First-principles data

surface decomposition of Al(CH$_3$)$_2$Cl$_2$* to Al(CH$_3$)$_2$Cl* + Cl* on the Al termination of θ-CuAl$_2$(001) by r2SCAN+rVV10//rev-vdW-DF2 (remark: this method puts whole depositions too far uphill) → reaction energy (each species adsorbed separately) 0.05 eV
bare Cu(111), reaction [C5H7O2]* + Zr(NMe2)4 → NMe2* + [C5H7O2]Zr(NMe2)3* (Zr(NMe2)4 = tetrakis(dimethylamido)zirconium) at a full inhibitor layer of acetylacetone (enol) (bound by Hacac → C5H7O2* + ½ H2; 2.7 per nm²), less one molecule per cell,, 1.48 nm² cell by rev-vdW-DF2//r2SCAN+rVV10 (remark: not checked against measurements; a product has no bond to the surface, and might desorb) → reaction energy (from the separated reactants to the adsorbed products) -1.81 eV
(CH$_3$)$_3$CNH ligand loss from Ta((CH$_3$)$_3$CNH)(NH$_3$)* to give Ta(NH$_3$)* and (CH$_3$)$_3$CNH* on the N-terminated ε-TaN(10-11) surface by rev-vdW-DF2 (remark: this method puts whole depositions too far uphill) → reaction energy (each species adsorbed separately) 0.03 eV
clean Mo(110), reaction acetone → C3H5O* + H* (by C-H scission), slab cell with a surface area of 1.12 nm² by RPBE//r2SCAN+rVV10 (remark: not checked against measurements) → reaction energy (from the separated reactants to the adsorbed products, with the surface annealed) -1.11 eV
bare GaAs(110) surface, etch step (*AsF)(*F)GaF2 → the surface without it + GaF3(g) (GaF3 leaving; once the site has reacted with 3 F2), A = 1.35 nm² per surface cell by ωB97M-V//r2SCAN+rVV10 (remark: not checked against measurements) → reaction energy (to the separated products) 1.45 eV
fluorinated (10-10) facet of wurtzite-phase ZnO carrying 11.9 F per square nanometre, ligand transfer F* + In(CH3)3 → CH3* + InF(CH3)2, which hands CH3 to a top Zn atom (originally bonded to 4 F and 1 O), A = 1.34 nm² per surface cell by ωB97M-V//r2SCAN+rVV10 (remark: not checked against measurements; the surface is metastable, as it has a lower form) → reaction energy (from the separated reactants to the separated products, in the surface's lowest form found) 0.20 eV
CH$_2$C(O)CHC(CH)O* dissociation to CH$_2$C(O)CHC(C)O* + H* at the (0001) surface of ruthenium by rev-vdW-DF2 (remark: not checked against measurements) → reaction energy (each species adsorbed separately) -0.20 eV
loss of one H atom from adsorbed CH$_3$CHCH to the Al/Ir-terminated IrAl(110) surface, leaving CH$_2$CHCH* and H* by rev-vdW-DF2 (remark: not checked against measurements) → reaction energy (each species adsorbed separately) 0.05 eV
the reaction SiFI* → SiF* + I* on Si-terminated tetragonal MoSi2(112) by rev-vdW-DF2 (remark: not checked against measurements; the surface itself rearranges) → reaction energy (each species adsorbed separately) -0.23 eV
the reaction CNH2* → CNH* + H* on Si-terminated IrSi(011) (axes b < a < c) by RPBE//rev-vdW-DF2 (remark: not checked against measurements) → reaction energy (each species adsorbed separately) 0.03 eV
reaction Ir(MeCp)(cod)* → Ir(cyclo[C(CH2)CHCHCHCH])(cod)* + H* on Ir(111), cod: 1,5-cyclooctadiene by rev-vdW-DF2 (remark: this method puts whole depositions too far uphill) → reaction energy (each species adsorbed separately) -2.85 eV
clean Pt(111), reaction MoO2Cl2 → MoO2Cl* + Cl* at a full inhibitor layer of 3-hexyne (bound by hexyne → C6H9* + ½ H2; 3.0 per nm²), slab cell with a surface area of 1.67 nm² by rev-vdW-DF2//r2SCAN+rVV10 (remark: not checked against measurements) → reaction energy (from the separated reactants to the adsorbed products) 1.25 eV